zirconium(IV) silicate (ZrSiO4) (I41/amd), Sb incorporated on the Zr sublattice (SbZr) by DD-RSH-CAM => d_min(Sb–O), q = +1 2.05 Å, Sb displacement from the ideal lattice site, charge state +1 0.00 Å, d_min(Sb–O), q = -1 2.26 Å, Sb displacement from the ideal lattice site, charge state -1 0.00 Å
amorphous In-Zn oxide (In:Zn = 1:3), H atom (neighbours In at 2.00 Å (which has 5 O), In at 2.09 Å (4 O); nearest O at 2.56 and 2.57 Å) at interstitial H (charge -1; as H on metal; nearest metals In at 2.0 Å, In at 2.1 Å, Zn at 2.4 Å, Zn at 2.6 Å and Zn at 2.7 Å) by r2SCAN meta-GGA (remark: such values missed their lab check, which had only other elements; a learned potential made the glass; usually not the lowest form at this charge) => ²H quadrupolar coupling constant (C_Q) 0.041 MHz, EFG asymmetry parameter η 0.13
K + Tc system (two neutral atoms in free space), lowest electronic state found, classical scattering by the repulsive part of the potential, by centre-of-mass energy by scalar-relativistic ωB97M-V (remark: not checked against measurements) => σm at 100 eV 3.97 Å², σm at 300 eV 2.42 Å², σm at 1000 eV 1.29 Å², σm at 3000 eV 0.630 Å²
4H-carborundum (P63mc), Ta incorporated on the Si sublattice (TaSi), in its lowest form at each charge by r2SCAN meta-GGA (remark: not checked against measurements) => minimum principal component of the elastic dipole tensor, charge state +1, Fermi level at the valence band maximum (positive for expansion) 4.0 eV, intermediate principal component of the defect elastic dipole in charge state +1, Fermi energy at the valence-band maximum, positive for a defect that expands the host 13.6 eV, most positive principal value of the elastic dipole tensor for charge state +1, Fermi level pinned at the VBM (positive for an expansive defect) 13.6 eV
dissociation step CH3C(C)CH2(ad) → CH2CC(ad) + CH3(ad) on β-Mo2N(001) with mixed Mo/N termination by harmonic transition-state theory on r2SCAN+rVV10//rev-vdW-DF2 (remark: the same calculation in rev-vdW-DF2 missed its lab check on barriers; the program warned about an electronic state) => log10 of the backward rate constant in site⁻¹ s⁻¹ at 300 °C and unit coverages 3.2
chain-C6 adsorbed on Al-terminated θ-CuAl2(001), chain-C6: a chain of bare carbon atoms by RPBE//rev-vdW-DF2 (remark: the same calculation in rev-vdW-DF2 missed its lab check) => formation energy relative to CH4(g) and H2(g) 11.94 eV
H_i in amorphous Ga2O3, 180-atom sample no. 6 by r2SCAN + transition-state theory (remark: a learned potential made the glass; the activation energy is too high, to judge by measurements) => log D (base 10, D in cm²/s) for the +1 charge state at 100 °C -23.3, log D (base 10, D in cm²/s) for the +1 charge state at 200 °C -18.7, log D (base 10, D in cm²/s) for the +1 charge state at 300 °C -15.8, log D (base 10, D in cm²/s) for the +1 charge state at 400 °C -13.7
bare amorphous InGaZnO4, surface Ga atom (bonded to 4 O, and to C of the adsorbate; 0.9 Å below the adsorbate-free surface's top heavy atom) beside intact adsorbed MgCp2, coverage 0.86 per nm² by r2SCAN+rVV10 (remark: one small patch, and a learned potential made the glass; partly dissociated, with a bond stretched by over 18%; at best metastable, as a reacted form is lower) => shortest Ga-O bond distance 1.88 Å, d_max(Ga–O) 2.02 Å, bond length between surface Ga and adsorbate C 2.28 Å
wz-ZnO:Li,In with 16.7% Li and 16.7% In as percentages of all cation sites, stress-free, one quasi-random Zn32Li8In8O48 cell by r2SCAN+rVV10 => ρ 5.537 g/cm³, effective frequency of polar phonons polarised perpendicular to c 362 1/cm, effective polar phonon frequency along c 304 1/cm
Ga vacancy with added H near the interface of amorphous SiO2 on amorphous InGaZnO4 (model 2), 2.4 Å into the amorphous InGaZnO4 from interface 1 by TASK (remark: one site in one model; a metastable level in HSE06; the glass itself may hold the carrier; the defect moves or rebonds away from this site; includes a wider rearrangement of the stack; the same calculation in HSE06 missed its lab check) => Et − Ev (+1/0), a-InGaZnO4 0.47 eV
clean TiSi2(001) with the C54 structure, reaction Ru(chd)(CO)3 → C9H7O3Ru* + H* (by C-H scission; Ru(chd)(CO)3 = tricarbonyl(1,3-cyclohexadiene)ruthenium), 1.57 nm² cell, gas at 10 Pa by transition-state theory on r2SCAN+rVV10 (remark: this method missed its lab check on sticking probabilities; the slab has a lower form; with estimated vibrations) => log10 of the reactive sticking probability at 250 °C 0.0
beta-Si3N4 (P63/m), interstitial Rh, net spin 1 μB at charge -2 and 0 μB at charge -3 by HSE06 hybrid DFT (remark: one charge is never the lowest (negative U); the same atoms are lower as another defect; such values missed their lab check) => Franck–Condon shift dFC in charge state -2, from the geometry of charge state -3 0.90 eV, S (q = -2, from the q = -3 geometry) 17, accepting-mode phonon energy ħΩ for charge state -2, along the -2/-3 configuration coordinate 44 meV, Franck–Condon shift dFC in charge state -3, from the geometry of charge state -2 1.23 eV, S (q = -3, from the q = -2 geometry) 17, accepting-mode phonon energy ħΩ for charge state -3, along the -2/-3 configuration coordinate 68 meV
reaction RuCp2(g) → Ru(s) + 15/2 C(s) + 5/2 CH4(g) by r2SCAN+rVV10//rev-vdW-DF2 (remark: this method missed its lab check, putting depositions too far uphill) => ΔE_rxn (electronic) -4.67 eV, ΔG_rxn (200 °C, each gas at 1 bar) -5.52 eV, ΔG_rxn (300 °C, each gas at 1 bar) -5.69 eV, ΔG_rxn (400 °C, each gas at 1 bar) -5.84 eV
zincite (zinc monoxide), Au incorporated on the Zn sublattice (AuZn) by HSE06 hybrid DFT => photoluminescence linewidth at 300 K for recombination of a valence-band hole with the defect in charge state -1 0.49 eV
Ir(acac)(CO)2 adsorbed on Ir(111) precovered with 6.2 CH3 per nm², 1.61 nm² cell, acac: acetylacetonate by optB88-vdW//rev-vdW-DF2 (remark: a rough estimate, and no saddle; the path's top lies elsewhere) => penetration barrier through the adlayer, relative to the gas-phase molecule -0.18 eV
Al(acac)(CH3)2 adsorbed on Al/Rh-terminated RhAl(110), acac: acetylacetonate by rev-vdW-DF2 => smallest bond length between C of the adsorbate and Rh of the surface 2.18 Å, smallest bond length between O of the adsorbate and Al of the surface 1.88 Å, smallest bond length between C of the adsorbate and Al of the surface 2.54 Å, d(Al–C) in the adsorbate 1.96 Å, r_max(C–C), adsorbate-internal bonds 1.52 Å, maximum Al-O bond length within the adsorbate 1.87 Å